First-principles data

We ran r2SCAN+rVV10 on Tl2Mg3Cl6 [#164] and found that its cell volume per atom is 24.3 Å³/atom.
We ran r2SCAN on PbSb2O6 [P-31m] and found that its electronic contribution to the dielectric constant from r2SCAN is 4.10.
We ran perturbation theory (r2SCAN) on LiH (lithium hydride) [#194] (temperature: 600, bands: hse06, carriers: holes, doping: 20) and found that its AMSET input high-frequency relative permittivity is 3.7.
When MgCN2 [R-3m] is calculated with r2SCAN+rVV10, the crystal density is 2.48 g cm⁻³ and the E_coh per atom is 5.57 eV per atom.
We ran a calculation of effective masses (r2SCAN on HSE06+D3's structure, without spin-orbit coupling) on ZrSe2 [P-3m1] and found that its magnitude of the exchange splitting of the valence band edge is 0.00 eV.
When GeWN2S [#156] is calculated with r2SCAN, the cell volume per atom is 13.9 Å³/atom.
When Zr5CoBi3 [#193] is calculated with a learned potential, quasi-harmonic to first order, on a structure that the potential relaxed and DFT didn't, the direction-averaged linear CTE at room temperature (MLIP) is 10.6 ×10⁻⁶ K⁻¹, the mean linear thermal expansion coefficient from 300 to 1000 K predicted by a machine-learning potential is 10.9 ×10⁻⁶ K⁻¹, the thermodynamic Grüneisen parameter at room temperature computed with a machine-learned interatomic potential is 1.92, the αV KT (300 K, ML potential) is 3.58 MPa/K, the a-axis CTE at room temperature (MLIP) is 9.4 ×10⁻⁶ K⁻¹ and the linear thermal expansion coefficient along the b axis at room temperature from a machine-learned potential is 9.4 ×10⁻⁶ K⁻¹.
When NaPbLaSe3 [#63] is calculated with a calculation of effective masses (r2SCAN on HSE06's structure, without spin-orbit coupling), the hole effective mass in the heaviest direction is 47.69 mₑ, the splitting between the top two valence bands at the VBM is 0.00 eV, the minimum interband spacing to the next-higher band over near-edge electron states is 0.00 eV, the minimum VB1–VB2 splitting over states near the VBM is 0.00 eV, the abs(Ec↑ − Ec↓) is 0.00 eV and the magnitude of the exchange splitting of the valence band edge is 0.00 eV.